Calculated properties

1. Zn2NI (Pnma): r²SCAN+D3(BJ)-ATM enthalpy of formation -0.4 eV/atom
2. RuH (Fm-3m): HSE06 (remark: doubtful: it includes the strain energy of another functional's geometry) enthalpy of formation 0.1 eV/atom